| Crystal | Space group | Theory | Formation energy per atom [eV per atom] | experimental value |
|---|---|---|---|---|
| trigonal Bi4GeTe7 | P-3m1 | optB86b-vdW | -0.20 | formation enthalpy = -231.7 kJ/mol (298 K, EMF) |
| orthorhombic LiNiN | Pmc21 | r²SCAN | -0.11 | - |
| cubic Zr4C3O | Pm-3m | r²SCAN | -1.49 | - |
| K2UTcO6 | P-6m2 | r²SCAN | -2.42 | - |